Simulation summary

PtV₃Nb₂ (P6₃/mmc, no. 194)
functional: r2SCAN
⟨V_Bader⟩(Nb): 15.9 Å^3
⟨V_Bader⟩(V): 12.5 Å^3
⟨V_Bader⟩(Pt): 22.3 Å^3

Y(CH₃ON)₂(HCO₂)₃ (C2, no. 5)
functional: r2SCAN
stiffness matrix element C11: 79.0 GPa
stiffness matrix element C12: 31.3 GPa
stiffness matrix element C13: 27.9 GPa
stiffness matrix element C22: 43.5 GPa
stiffness matrix element C23: 25.7 GPa
stiffness matrix element C33: 66.0 GPa

PdPt7Cu4 (P-3m1)
functional: r2SCAN
Pd 4d electron count per atom (filled states): 9.2
Pd 4d-band center vs. EF (occupied states): -2.60 eV
Pt 5d electron count per atom (filled states): 9.0
Pt 5d-band center vs. EF (occupied states): -3.32 eV
Cu 3d electron count per atom (filled states): 9.8
Cu 3d-band center vs. EF (occupied states): -2.29 eV

Mo₂Ba₃O₆N₂ (R3̄m, no. 166)
functional: r2SCAN
VB1–VB2 splitting: 0.00 eV

Zn₇AuBa₂ (P4̄m2, no. 115)
functional: r2SCAN
density of states at the Fermi energy: 0.61 per eV per atom

CaZn2GaAl (I-4m2)
functional: r2SCAN
bare intraband plasma frequency ħω_p: 6.41 eV
minimum unscreened plasma energy over polarizations: 5.82 eV
lowest plasmon frequency: 13.12 eV
solar absorptance αs (opaque): 37 %
visible light transmission (VLT) through a 10 nm film: 20 %
width of the hyperbolic region: 0.00 eV

V₄Cr₂Se₉ (C2/c, no. 15)
functional: r2SCAN
cell volume per atom: 20 A^3/atom

Zn₃Ni₂La₄ (C2/m, no. 12)
functional: r2SCAN
La 5d projected DOS at the Fermi level (states/eV per La atom): 1.05
La 4f projected DOS at the Fermi level (states/eV per La atom): 0.11
Ni 3d projected DOS at the Fermi level (states/eV per Ni atom): 0.37
Zn 3d projected DOS at the Fermi level (states/eV per Zn atom): 0.012

Nb2WSe2S4 (Cm)
functional: r²SCAN+rVV10
nearest-neighbour bond length d(W–S): 2.41 Å
nearest-neighbour bond length d(Nb–S): 2.46 Å
nearest-neighbour bond length d(W–Se): 2.55 Å

TlTe₂O₆ (Fd3̄m, no. 227)
functional: r2SCAN
mean Bader charge on thallium atoms: 0.88 e
mean Bader charge on tellurium atoms: 3.23 e
mean Bader charge on oxygen atoms: -1.22 e

In₃Pd₁₂Fe (P4/mmm, no. 123)
functional: r2SCAN
mean Bader charge on iron atoms: 0.85 e
mean Bader charge on palladium atoms: -0.28 e
mean Bader charge on indium atoms: 0.84 e

CrGaCoO₄ (P4₁22, no. 91)
functional: r²SCAN+U
bulk elastic modulus: 209 GPa

Sn₃NiNa₃O₈ (R3̄m, no. 166)
functional: r²SCAN+U
modulus of the Ni atomic spin moment with SO coupling: 1.69 μB

SnZrF₆ (Cmme, no. 67)
functional: r2SCAN
r²SCAN bandgap excluding SOC: 4.57 eV

Fe₂MnCr₅Nb₄ (Amm2, no. 38)
functional: r2SCAN
Nb 4d electron count per atom (filled states): 4.3
Nb 4d-band center vs. EF (occupied states): -2.19 eV
Cr 3d electron count per atom (filled states): 5.2
Cr 3d-band center vs. EF (occupied states): -2.02 eV
Mn 3d electron count per atom (filled states): 5.7
Mn 3d-band center vs. EF (occupied states): -2.40 eV

CaCrTiP₃O₁₂ (R3c, no. 161)
functional: HSE06
max abs(m) in Cr atomic spheres: 2.42 μB

In₇Se₁₀ (R32, no. 155)
functional: r²SCAN with spin–orbit coupling
r²SCAN energy gap with spin-orbit interaction: 1.50 eV

AlZnYCa (P4mm, no. 99)
functional: r2SCAN
unscreened plasma frequency: 3.95 eV
root-mean-square Fermi velocity: 5.72 ×10⁵ m/s
ρλ: 18.9 ×10⁻¹⁶ Ω m²
smallest principal plasma frequency: 3.60 eV
ħω_p (max): 4.11 eV
best-axis ρλ: 17.3 ×10⁻¹⁶ Ω m²

CoMnZrHf (P4mm, no. 99)
functional: r2SCAN
mean Bader charge on hafnium atoms: 1.05 e
mean Bader charge on zirconium atoms: 1.13 e
mean Bader charge on manganese atoms: -0.85 e
mean Bader charge on cobalt atoms: -1.33 e

InCe₂Rb₃Se₆ (C2/m, no. 12)
functional: r²SCAN+rVV10 shifted to the HSE06 gap
n(589 nm, E ⊥ ab): 2.13
real part of the refractive index for E ∥ a at 589 nm: 2.27
nb(589 nm): 2.27

Mn₅PbBr₁₂ (C2/m, no. 12)
functional: r²SCAN+U+rVV10 shifted to the HSE06 gap
refractive index in the long-wavelength limit: 2.00
electronic contribution to the dielectric constant: 4.01
index of refraction at 589 nm: 2.06
zero-frequency electronic birefringence Δn(0): 0.058
birefringence at 589 nm: 0.066
Abbe number: 25

Cr3Ti(PO4)6 (P1)
functional: r²SCAN+U
formation energy relative to the convex hull: 75 meV per atom
calculated density: 3.03 g/cm3

BiPtCa₄ (C2/c, no. 15)
functional: r2SCAN
perceptual lightness L*: 66
CIE a*: -1
color parameter b*: -1
CIELAB chroma: 2

Rh₉La₃P₂ (P3̄m1, no. 164)
functional: r2SCAN
La 5d projected DOS at the Fermi level (states/eV per La atom): 0.084
La 4f projected DOS at the Fermi level (states/eV per La atom): 0.014
Rh 4d projected DOS at the Fermi level (states/eV per Rh atom): 0.82
P 3p projected DOS at the Fermi level (states/eV per P atom): 0.062